Relaxed structures from a DFT study of interstitial H near the interface of SiO2 on the polar faces of Al0.25Ga0.75N

They can include metastable forms and reference structures, such as a clean host or a free molecule. Learned potentials proposed many of the starting structures, and made any amorphous part.

A periodic cell (Al20Ga59H7N75O73Si33, charge -1), relaxed in r2SCAN:
267
Lattice="11.4786 0 0 -0.4415 11.4701 0 0.8757 -0.6175 24.9292" pbc="T T T"
N 2.289 8.835 0.435
N 8.488 7.173 0.479
N 4.616 11.058 0.574
N 9.398 4.155 0.671
N 6.235 4.891 0.735
N 3.289 5.712 0.717
N 0.154 6.442 0.697
N 5.416 7.927 0.677
N 1.03 3.39 0.837
N 10.75 9.561 0.832
N 7.78 10.323 0.826
N 1.871 0.412 0.85
N 10.369 1.13 0.913
N 7.219 1.902 0.852
N 4.126 2.695 0.94
Ga 10.287 7.709 1.231
Ga 4.088 9.294 1.213
Ga 6.787 0.083 1.343
Ga 3.736 0.848 1.304
Ga 11.151 4.695 1.336
Ga 8.025 5.404 1.253
Ga 1.914 7.027 1.269
Ga 7.214 8.513 1.303
Al 1.047 10.064 1.28
Ga 9.008 2.39 1.398
Ga 2.781 3.97 1.432
Al 5.015 6.17 1.378
Al 9.48 10.852 1.429
Al 0.589 1.654 1.452
Ga 5.903 3.167 1.494
N 8.029 5.454 3.233
N 1.971 7.012 3.249
N 10.27 7.718 3.202
N 7.156 8.485 3.244
N 4.103 9.22 3.206
N 1.103 9.985 3.188
N 6.768 0.089 3.284
N 3.717 0.859 3.269
N 0.624 1.646 3.308
N 8.972 2.41 3.333
N 11.173 4.689 3.273
N 5.005 6.218 3.275
N 9.443 10.794 3.295
N 5.905 3.209 3.399
N 2.806 3.997 3.36
Ga 1.944 0.332 3.882
Ga 10.322 1.125 3.924
Ga 9.391 4.218 3.917
Al 6.318 4.974 3.929
Al 3.262 5.747 3.914
Ga 0.161 6.481 3.877
Ga 8.51 7.227 3.899
Al 5.424 7.989 3.87
Al 2.38 8.76 3.881
Ga 10.783 9.499 3.855
Ga 7.658 10.276 3.911
Ga 4.561 11.02 3.902
Ga 7.206 1.876 3.96
Ga 4.123 2.653 3.954
Ga 1.028 3.432 3.954
N 1.928 0.345 5.82
N 10.315 1.117 5.845
N 9.448 4.24 5.848
N 6.329 4.97 5.821
N 3.236 5.755 5.812
N 0.191 6.452 5.843
N 8.52 7.26 5.846
N 5.42 8.031 5.778
N 2.404 8.735 5.802
N 10.785 9.505 5.79
N 4.573 11.003 5.849
N 7.192 1.84 5.881
N 4.12 2.649 5.887
N 0.995 3.442 5.88
N 7.619 10.318 5.853
Ga 8.983 2.418 6.435
Al 1.93 6.982 6.425
Ga 9.437 10.778 6.432
Al 6.738 0.087 6.455
Ga 3.691 0.841 6.487
Ga 0.599 1.62 6.499
Ga 5.912 3.177 6.524
Ga 2.784 3.954 6.468
Al 11.187 4.699 6.458
Ga 8.083 5.474 6.525
Ga 5.019 6.25 6.512
Ga 10.305 7.745 6.461
Ga 7.18 8.53 6.526
Al 4.141 9.255 6.451
Ga 1.058 10.033 6.456
N 6.651 0.087 8.304
N 9.002 2.477 8.319
N 11.203 4.677 8.341
N 1.937 6.958 8.324
N 9.498 10.723 8.336
N 3.644 0.893 8.438
N 0.618 1.572 8.433
N 2.818 3.913 8.401
N 10.289 7.756 8.406
N 4.173 9.219 8.364
N 1.087 10.091 8.419
N 5.891 3.208 8.468
N 8.039 5.475 8.476
N 5.072 6.251 8.503
N 7.147 8.53 8.482
Ga 0.129 6.46 8.948
Ga 2.389 8.754 8.918
Ga 10.206 1.088 9.009
Al 4.138 2.671 8.952
Ga 1.028 3.373 9.047
Ga 9.425 4.197 9.016
Ga 3.286 5.682 9.032
Ga 7.672 10.417 9.04
Ga 4.529 11.04 9.021
Al 1.934 0.38 9.057
Ga 7.305 1.811 9.069
Al 6.332 4.938 9.136
Ga 8.509 7.276 9.114
Ga 10.797 9.524 9.053
Al 5.444 8.024 9.156
H 8.494 0.603 9.63
N 4.086 2.73 10.792
N 10.359 1.134 10.93
N 9.442 4.098 10.934
N 0.164 6.486 10.875
N 2.369 8.689 10.858
N 2.004 0.391 11.017
N 1.007 3.311 11.001
N 3.21 5.725 11.021
N 7.688 10.231 10.985
N 4.545 11.024 11.021
N 7.237 1.948 11.057
N 6.315 4.945 11.102
N 8.547 7.232 11.063
N 10.834 9.573 11.061
Al 1.884 6.956 11.186
N 5.347 8.077 11.161
Ga 6.816 0.113 11.549
Ga 3.82 1 11.526
Ga 11.205 4.668 11.522
Ga 9.434 10.834 11.491
Al 0.579 1.541 11.609
Al 9.031 2.362 11.586
Ga 5.813 3.096 11.592
Ga 1.178 10.052 11.561
Ga 2.757 3.897 11.659
Ga 8.166 5.397 11.658
Ga 10.34 7.743 11.741
Ga 7.227 8.514 11.736
Al 3.955 9.34 11.657
Ga 4.978 6.221 11.797
O 5.026 1.945 13.053
O 2.683 9.741 13.116
O 11.74 0.953 13.235
H 2.813 3.812 13.181
O 6.936 -0.094 13.326
O 9.328 2.126 13.282
O 11.375 5.125 13.271
H 10.563 7.862 13.254
O 8.673 5.231 13.388
O 7.528 8.883 13.518
O 4.976 6.038 13.634
O 9.088 11.028 13.816
Si 10.305 1.063 13.989
Si 7.512 10.392 14.074
Si 10.067 5.225 14.189
O 3.249 7.686 14.641
Si 5.18 2.247 14.653
Si 3.003 9.273 14.681
O 6.356 3.396 14.776
O 4.397 10.024 14.925
Si 4.131 6.355 14.965
O 3.712 2.696 15.17
O 10.139 4.008 15.249
O 10.075 6.549 15.167
O 2.997 5.223 15.266
O 10.622 1.457 15.53
O 5.598 1.006 15.59
O 6.92 10.466 15.599
O 1.14 3.247 15.703
Si 2.679 3.74 15.834
O 1.885 9.554 15.822
O 7.731 5.583 15.897
Si 5.373 10.903 15.865
Si 11.054 2.955 16.027
Si 7.102 4.064 16.062
O 5.036 6.591 16.337
Si 8.93 6.662 16.282
O 8.626 8.261 16.529
O 10.915 9.652 16.648
O 8.116 3.004 16.748
O 5.907 4.269 17.148
Si 0.965 9.394 17.16
O 2.966 3.767 17.406
Si 9.467 9.389 17.35
O 4.869 10.552 17.357
O 10.609 3.071 17.597
O 8.617 10.746 17.636
Si 5.575 5.768 17.661
O 9.452 6.17 17.74
O 1.069 7.934 17.908
Si 9.051 2.968 18.082
O 1.43 10.534 18.24
O 6.903 6.284 18.493
O 4.374 5.639 18.728
Si 3.12 4.607 18.752
Si 5.362 -0.459 18.902
O 8.867 1.59 18.886
Si 8.413 5.781 18.922
O 9.873 8.907 18.85
Si 8.466 0.037 18.962
O 1.814 5.538 18.97
O 4.478 0.894 19.105
O 8.555 4.167 19.073
O 6.891 -0.071 19.165
Si 1.372 7.064 19.27
Si 1.679 -0.373 19.763
O 3.382 3.438 19.825
O 4.441 9.731 19.796
O 2.096 1.176 19.968
O 2.597 7.81 20.014
Si 3.58 1.855 20.075
Si 9.948 9.84 20.186
O 11.18 10.877 20.179
O 8.892 6.503 20.282
O 11.566 6.884 20.262
O 8.647 10.777 20.272
Si 3.261 9.104 20.72
O 2.133 10.261 20.815
Si 10.179 7.123 21.052
O 10.049 8.716 21.322
O 4.349 1.888 21.491
O 5.786 -0.268 22.076
O 3.642 8.653 22.239
Si 5.252 1.15 22.585
O 10.098 6.452 22.556
O 6.149 8.628 23.145
O 5.341 4.166 23.233
O 1.548 7.311 23.228
O 11.477 4.277 23.267
O 2.751 4.701 23.335
O 6.455 1.927 23.353
O 10.205 1.914 23.362
O 8.777 4.093 23.363
O 7.398 6.249 23.386
O 8.201 -0.569 23.545
O 1.549 0.875 23.473
O 4.683 6.596 23.528
Si 2.692 8.378 23.548
Ga 6.015 10.365 23.522
O 8.735 8.327 23.554
O 10.336 10.349 23.594
O 4.129 0.652 23.722
Ga 7.017 3.71 23.724
Ga 1.187 5.571 23.677
Si 8.954 6.741 23.673
O 2.001 9.863 23.654
Si 10.208 3.458 23.785
Si 4.201 5.066 23.847
Si 6.149 7.229 23.832
Ga 11.284 0.59 23.869
Si 2.715 -0.057 24.022
Si 8.866 9.855 23.986
H 1.941 2.765 24.741
H 11.573 9.033 24.74
H 8.056 1.256 24.756
H 5.086 2.126 24.856

A periodic cell (Al20Ga59H7N75O73Si33, charge -1), relaxed in r2SCAN:
267
Lattice="11.4786 0 0 -0.4415 11.4701 0 0.8757 -0.6175 24.9292" pbc="T T T"
N 2.289 8.834 0.432
N 8.489 7.169 0.481
N 4.617 11.056 0.571
N 9.397 4.149 0.674
N 6.237 4.888 0.734
N 3.288 5.711 0.705
N 0.153 6.438 0.692
N 5.417 7.925 0.672
N 1.869 0.41 0.85
N 1.026 3.388 0.836
N 10.744 9.559 0.831
N 7.778 10.32 0.824
N 10.367 1.128 0.915
N 7.222 1.897 0.854
N 4.126 2.694 0.941
Ga 10.287 7.705 1.228
Ga 4.087 9.293 1.208
Ga 6.786 0.079 1.345
Ga 3.736 0.844 1.299
Ga 11.148 4.693 1.34
Ga 8.026 5.399 1.253
Ga 1.913 7.025 1.262
Ga 7.215 8.511 1.301
Al 1.042 10.061 1.275
Ga 9.007 2.385 1.408
Ga 2.777 3.97 1.421
Al 5.013 6.166 1.368
Al 9.476 10.852 1.43
Al 0.585 1.652 1.452
Ga 5.907 3.162 1.491
N 8.03 5.443 3.234
N 1.966 7.008 3.239
N 10.268 7.711 3.198
N 7.156 8.482 3.242
N 4.1 9.221 3.2
N 1.091 9.979 3.183
N 6.768 0.085 3.287
N 3.72 0.854 3.264
N 0.619 1.643 3.309
N 8.97 2.399 3.346
N 2.797 3.999 3.348
N 11.165 4.684 3.281
N 5.001 6.211 3.263
N 9.432 10.796 3.296
N 5.911 3.202 3.397
Ga 10.766 9.496 3.849
Ga 1.943 0.326 3.869
Ga 10.323 1.119 3.938
Ga 4.118 2.658 3.93
Ga 9.387 4.204 3.93
Al 6.314 4.971 3.919
Al 3.255 5.748 3.909
Ga 0.161 6.477 3.879
Ga 8.508 7.218 3.89
Al 5.42 7.982 3.853
Al 2.374 8.756 3.87
Ga 7.65 10.273 3.919
Ga 4.566 11.018 3.909
Ga 7.204 1.866 3.973
Ga 1.026 3.428 3.954
N 1.934 0.333 5.8
N 6.323 4.97 5.81
N 3.226 5.762 5.807
N 0.185 6.446 5.848
N 8.514 7.238 5.837
N 5.417 8.016 5.751
N 2.397 8.735 5.78
N 10.743 9.502 5.781
N 10.321 1.107 5.867
N 7.185 1.83 5.905
N 4.114 2.667 5.852
N 0.993 3.433 5.88
N 9.439 4.207 5.872
N 7.605 10.308 5.87
N 4.587 11.003 5.86
Al 1.927 6.996 6.44
Al 4.139 9.242 6.434
Ga 1.032 10.018 6.423
Al 6.738 0.079 6.504
Ga 3.697 0.856 6.455
Ga 0.628 1.602 6.502
Ga 8.978 2.387 6.469
Ga 5.892 3.185 6.492
Ga 2.78 3.962 6.46
Al 11.184 4.688 6.462
Ga 8.076 5.457 6.52
Ga 5.008 6.246 6.504
Ga 10.294 7.735 6.453
Ga 7.167 8.502 6.497
Ga 9.415 10.777 6.452
N 11.187 4.655 8.342
N 1.931 6.992 8.337
N 4.213 9.173 8.309
N 0.967 10.055 8.341
N 6.71 0.094 8.395
N 3.69 0.978 8.362
N 0.687 1.534 8.44
N 8.979 2.371 8.386
N 5.876 3.234 8.443
N 2.81 3.941 8.392
N 10.259 7.745 8.395
N 9.401 10.77 8.385
N 8.037 5.435 8.471
N 5.066 6.232 8.496
N 7.139 8.472 8.459
Al 4.12 2.699 8.938
Ga 0.13 6.464 8.935
Ga 10.333 1.093 8.982
Ga 7.195 1.885 9.027
Ga 1.044 3.363 9.037
Ga 9.419 4.155 9.025
Ga 3.263 5.709 9.031
Ga 2.39 8.856 8.96
Ga 10.739 9.523 9.037
Ga 7.617 10.29 9.006
Al 2.061 0.263 9.076
Al 6.324 4.946 9.137
Ga 8.51 7.232 9.105
Al 5.423 8 9.136
Ga 4.435 11.014 9.067
H 2.79 10.556 9.66
N 4.088 2.716 10.784
N 10.299 1.128 10.894
N 9.429 4.105 10.941
N 0.138 6.482 10.86
N 2.341 8.647 10.924
N 7.691 10.296 10.928
N 7.26 1.923 10.977
N 0.991 3.323 10.985
N 3.204 5.71 11.026
N 8.53 7.246 11.05
N 10.818 9.577 11.046
N 1.958 0.431 11.072
N 6.316 4.934 11.103
N 5.342 8.081 11.141
N 4.58 11.039 11.091
Al 1.86 6.925 11.207
Ga 3.793 0.982 11.507
Ga 11.195 4.677 11.514
Ga 1.171 10.061 11.522
Ga 9.436 10.832 11.507
Ga 6.806 0.128 11.554
Al 0.541 1.57 11.589
Al 9.013 2.371 11.567
Ga 5.821 3.081 11.581
Ga 2.753 3.88 11.655
Ga 8.16 5.412 11.67
Ga 10.331 7.747 11.727
Ga 7.213 8.548 11.689
Al 3.939 9.346 11.683
Ga 4.972 6.222 11.793
O 5.111 2.018 13.058
O 11.709 1.042 13.223
H 2.797 3.769 13.178
H 10.541 7.866 13.241
O 2.764 9.748 13.154
O 6.998 -0.023 13.329
O 9.277 2.142 13.27
O 11.4 5.145 13.26
O 8.703 5.276 13.392
O 7.538 8.931 13.461
O 4.993 6.062 13.631
O 9.124 11.043 13.769
Si 10.284 1.109 13.979
Si 7.543 10.424 14.053
Si 10.099 5.253 14.19
Si 5.243 2.283 14.662
O 3.283 7.696 14.705
Si 3.058 9.286 14.714
O 6.409 3.434 14.812
Si 4.163 6.359 14.977
O 4.458 10.02 14.985
O 3.765 2.706 15.181
O 10.179 4.025 15.239
O 10.119 6.567 15.183
O 3.028 5.222 15.259
O 10.606 1.48 15.525
O 5.655 1.025 15.583
O 6.983 10.487 15.587
O 1.177 3.233 15.697
Si 2.714 3.741 15.833
O 1.92 9.583 15.838
O 7.785 5.594 15.928
Si 5.44 10.928 15.884
Si 11.085 2.967 16.021
Si 7.156 4.078 16.101
O 5.086 6.57 16.341
Si 8.98 6.68 16.304
O 8.666 8.277 16.546
O 10.941 9.688 16.669
O 8.171 3.009 16.771
O 5.968 4.269 17.197
Si 0.995 9.42 17.169
O 2.993 3.787 17.407
Si 9.495 9.411 17.373
O 4.976 10.595 17.39
O 10.661 3.089 17.597
Si 5.62 5.774 17.681
O 8.625 10.755 17.672
O 9.502 6.195 17.764
O 1.089 7.956 17.916
Si 9.11 2.981 18.103
O 1.464 10.555 18.253
O 6.946 6.3 18.512
O 4.408 5.658 18.737
Si 3.152 4.629 18.753
Si 5.416 -0.426 18.937
O 8.94 1.605 18.915
Si 8.457 5.797 18.939
O 9.907 8.925 18.871
Si 8.506 0.06 19.005
O 1.849 5.564 18.971
O 4.506 0.912 19.121
O 8.612 4.184 19.088
O 6.932 -0.012 19.241
Si 1.401 7.087 19.276
Si 1.714 -0.348 19.773
O 3.416 3.461 19.828
O 4.484 9.749 19.806
O 2.117 1.207 19.966
O 2.621 7.845 20.015
Si 3.603 1.878 20.081
Si 9.99 9.852 20.209
O 11.221 10.889 20.199
O 8.926 6.521 20.301
O 11.6 6.892 20.274
O 8.691 10.79 20.307
Si 3.296 9.131 20.727
O 2.184 10.303 20.825
Si 10.217 7.133 21.069
O 10.097 8.726 21.343
O 4.356 1.905 21.505
O 5.786 -0.263 22.08
O 3.656 8.668 22.248
Si 5.254 1.155 22.594
O 10.125 6.456 22.571
O 6.161 8.628 23.14
O 5.349 4.17 23.224
O 1.56 7.307 23.221
O 11.485 4.266 23.271
O 2.755 4.701 23.323
O 6.457 1.927 23.366
O 10.2 1.911 23.362
O 8.783 4.097 23.364
O 7.406 6.248 23.383
O 8.204 -0.57 23.543
O 1.547 0.875 23.474
O 4.689 6.597 23.52
Si 2.696 8.38 23.546
Ga 6.018 10.363 23.521
O 8.743 8.324 23.551
O 10.337 10.349 23.598
O 4.127 0.65 23.724
Ga 7.022 3.712 23.724
Ga 1.19 5.567 23.673
Si 8.963 6.739 23.674
O 1.994 9.861 23.654
Si 10.21 3.454 23.787
Si 4.205 5.067 23.836
Si 6.155 7.229 23.826
Ga 11.281 0.59 23.871
Si 2.712 -0.058 24.022
Si 8.866 9.853 23.984
H 1.929 2.762 24.74
H 11.563 9.034 24.739
H 8.064 1.252 24.758
H 5.092 2.125 24.857

A periodic cell (Al20Ga59H7N75O73Si33, charge +1), relaxed in r2SCAN:
267
Lattice="11.4786 0 0 -0.4415 11.4701 0 0.8757 -0.6175 24.9292" pbc="T T T"
N 2.295 8.828 0.45
N 8.49 7.164 0.49
N 4.623 11.052 0.581
N 9.4 4.145 0.686
N 6.238 4.884 0.749
N 3.293 5.708 0.722
N 0.157 6.436 0.706
N 5.418 7.924 0.685
N 1.032 3.384 0.848
N 10.749 9.552 0.848
N 7.782 10.316 0.845
N 1.877 0.405 0.87
N 10.371 1.122 0.931
N 7.223 1.893 0.869
N 4.132 2.687 0.951
Ga 8.028 5.396 1.249
Ga 10.288 7.701 1.227
Ga 4.092 9.291 1.209
Ga 6.789 0.073 1.343
Ga 3.745 0.837 1.297
Ga 11.152 4.689 1.332
Ga 1.918 7.021 1.262
Ga 7.216 8.506 1.3
Al 1.048 10.056 1.275
Ga 9.011 2.381 1.403
Ga 2.785 3.964 1.42
Al 5.018 6.166 1.373
Al 9.482 10.845 1.434
Al 0.591 1.647 1.454
Ga 5.909 3.16 1.497
N 8.036 5.442 3.245
N 10.274 7.713 3.215
N 4.109 9.218 3.222
N 1.102 9.975 3.198
N 6.777 0.078 3.302
N 3.731 0.846 3.28
N 0.627 1.637 3.321
N 11.171 4.681 3.283
N 5.009 6.211 3.28
N 1.974 7.004 3.256
N 7.161 8.477 3.258
N 9.444 10.787 3.313
N 8.974 2.397 3.353
N 5.912 3.197 3.414
N 2.811 3.988 3.359
Ga 1.955 0.321 3.86
Ga 10.326 1.116 3.923
Ga 4.124 2.644 3.936
Ga 1.034 3.429 3.934
Ga 9.393 4.203 3.915
Al 6.322 4.967 3.915
Al 3.264 5.739 3.898
Ga 0.166 6.473 3.862
Ga 8.514 7.215 3.886
Al 5.426 7.981 3.86
Al 2.384 8.752 3.871
Ga 10.784 9.494 3.852
Ga 7.661 10.265 3.91
Ga 4.576 11.013 3.909
Ga 7.209 1.862 3.962
N 1.949 0.335 5.813
N 6.332 4.963 5.819
N 3.239 5.745 5.808
N 0.191 6.441 5.849
N 5.421 8.019 5.785
N 2.409 8.73 5.805
N 10.778 9.506 5.809
N 10.323 1.106 5.867
N 7.192 1.825 5.907
N 4.121 2.64 5.885
N 1.001 3.438 5.87
N 9.444 4.209 5.871
N 8.525 7.24 5.854
N 7.627 10.299 5.883
N 4.607 11 5.887
Ga 0.63 1.617 6.447
Ga 8.979 2.394 6.439
Ga 2.786 3.946 6.442
Al 11.188 4.684 6.441
Al 1.934 6.974 6.405
Ga 10.311 7.733 6.437
Al 4.142 9.25 6.439
Ga 1.064 10.029 6.429
Ga 9.435 10.774 6.436
Al 6.77 0.076 6.486
Ga 3.708 0.831 6.47
Ga 5.903 3.175 6.482
Ga 8.085 5.455 6.51
Ga 5.015 6.235 6.485
Ga 7.18 8.498 6.493
N 11.19 4.649 8.334
N 1.942 6.95 8.316
N 6.775 0.085 8.402
N 3.689 0.872 8.437
N 0.671 1.573 8.397
N 8.974 2.384 8.364
N 5.878 3.215 8.449
N 2.819 3.901 8.387
N 10.291 7.759 8.396
N 4.176 9.225 8.363
N 1.076 10.095 8.401
N 9.446 10.764 8.391
N 8.045 5.441 8.481
N 5.068 6.234 8.495
N 7.138 8.47 8.497
Ga 10.328 1.123 8.914
Al 4.129 2.662 8.937
Ga 0.134 6.444 8.906
Ga 2.373 8.756 8.896
Al 1.97 0.365 9.036
Ga 7.216 1.894 9.028
Ga 1.043 3.378 9.03
Ga 9.423 4.155 9.015
Ga 3.283 5.663 9.008
Ga 10.8 9.525 9.029
Ga 7.672 10.268 9.004
Ga 4.568 11.03 9.034
Al 6.327 4.939 9.128
Ga 8.535 7.23 9.084
Al 5.407 7.995 9.111
N 10.337 1.18 10.821
N 4.102 2.714 10.778
N 0.201 6.44 10.832
N 2.297 8.688 10.833
N 9.437 4.089 10.934
N 2.003 0.388 10.995
N 7.268 1.881 10.99
N 1.004 3.292 10.992
N 3.206 5.684 11.002
N 8.656 7.191 11.046
N 10.839 9.562 11.046
N 7.774 10.303 10.962
N 4.543 10.996 11.044
N 6.323 4.921 11.1
N 5.109 8.019 11.13
Al 1.906 6.934 11.151
Ga 9.55 10.915 11.406
Ga 3.818 0.996 11.516
Ga 11.206 4.644 11.519
Ga 6.803 0.092 11.581
Al 0.568 1.532 11.569
Al 9.031 2.357 11.565
Ga 5.834 3.056 11.585
Ga 1.151 10.07 11.592
Ga 2.754 3.867 11.653
Ga 8.163 5.366 11.674
Ga 10.501 7.679 11.725
H 5.906 8.377 11.654
Al 3.809 9.366 11.671
Ga 4.932 6.122 11.826
Ga 7.888 8.647 11.883
O 5.08 1.96 13.039
O 11.65 0.784 13.122
O 2.58 9.76 13.098
O 9.334 2.062 13.243
H 2.819 3.788 13.173
O 11.366 5.187 13.238
H 10.58 7.892 13.244
O 6.96 -0.109 13.341
O 8.675 5.263 13.388
O 5.007 6.04 13.644
O 7.562 8.901 13.606
Si 10.293 1.02 14.013
O 9.055 11.019 14.016
Si 10.073 5.255 14.191
Si 7.497 10.43 14.192
Si 5.201 2.3 14.649
O 3.31 7.741 14.563
O 6.383 3.438 14.743
Si 2.96 9.305 14.677
O 4.31 10.149 14.856
Si 4.147 6.395 14.968
O 3.727 2.767 15.124
O 10.154 4.007 15.2
O 2.994 5.282 15.247
O 10.086 6.576 15.159
O 10.717 1.489 15.492
O 5.602 1.061 15.592
O 1.161 3.309 15.681
O 6.805 10.445 15.657
Si 2.699 3.797 15.831
O 1.871 9.532 15.833
O 7.745 5.62 15.871
Si 5.27 10.951 15.886
Si 11.084 2.993 16.016
Si 7.113 4.106 16.046
O 5.036 6.638 16.336
Si 8.938 6.694 16.282
O 8.629 8.291 16.502
O 10.925 9.654 16.637
O 8.127 3.039 16.714
O 5.903 4.309 17.11
Si 0.958 9.394 17.187
Si 9.476 9.41 17.338
O 4.706 10.586 17.343
O 2.993 3.806 17.395
O 10.61 3.093 17.571
O 8.641 10.78 17.585
Si 5.576 5.798 17.661
O 9.458 6.199 17.733
O 1.066 7.933 17.921
Si 9.049 2.989 18.061
O 1.419 10.54 18.256
O 6.911 6.308 18.474
O 4.38 5.66 18.728
O 8.843 1.606 18.847
Si 3.126 4.626 18.762
O 9.861 8.926 18.839
Si 5.322 -0.448 18.898
Si 8.454 0.049 18.91
Si 8.417 5.801 18.916
O 6.876 -0.101 19.044
O 8.555 4.186 19.049
O 1.815 5.546 18.982
O 4.485 0.92 19.146
Si 1.37 7.071 19.29
Si 1.663 -0.363 19.782
O 3.382 3.45 19.826
O 4.43 9.743 19.803
O 2.084 1.187 19.98
O 2.595 7.818 20.029
Si 3.565 1.871 20.104
Si 9.922 9.857 20.179
O 8.619 10.796 20.231
O 11.162 10.884 20.191
O 8.888 6.51 20.281
O 11.559 6.906 20.275
Si 3.253 9.117 20.731
O 2.122 10.271 20.831
Si 10.168 7.139 21.056
O 10.006 8.732 21.318
O 4.311 1.904 21.533
O 5.801 -0.246 22.063
O 3.641 8.673 22.251
Si 5.245 1.156 22.596
O 10.097 6.459 22.558
O 5.352 4.181 23.231
O 1.556 7.302 23.239
O 6.148 8.631 23.152
O 11.478 4.27 23.284
O 2.752 4.689 23.346
O 6.441 1.93 23.38
O 10.197 1.904 23.384
O 8.781 4.1 23.385
O 7.394 6.244 23.395
O 1.553 0.873 23.499
O 4.674 6.604 23.539
Ga 6.021 10.371 23.505
O 8.207 -0.569 23.566
O 8.728 8.319 23.578
Si 2.696 8.372 23.554
O 10.343 10.337 23.622
O 4.141 0.618 23.74
Ga 7.019 3.711 23.724
Ga 1.19 5.564 23.675
Si 8.952 6.732 23.676
O 1.987 9.848 23.688
Si 10.209 3.451 23.794
Si 4.203 5.068 23.845
Si 6.147 7.23 23.832
Ga 11.285 0.582 23.874
Si 2.716 -0.069 24.036
Si 8.867 9.848 23.999
H 8.061 1.249 24.772
H 1.937 2.755 24.751
H 11.569 9.03 24.756
H 5.109 2.116 24.867
